Simulation summary

r²SCAN+rVV10 run on TiN(111), with a full layer of O in the places of the next N, and H on one O in three, inhibitor layer of 3-hexyne (bound by hexyne + H* → C6H11*), 1.62 nm² cell, 0.6 molecules per nm² finished: fraction of the surface covered by the molecules' van der Waals spheres = 0.21, diameter of the widest opening = 8.8 Å, mean height of the molecules' top atoms above the surface = 5.2 Å